Calculated properties

With HSE, we obtain for orthorhombic Pb3O2(SeO3) [Cmc21] a calculated energy band gap of an isolated layer of 4.11 eV.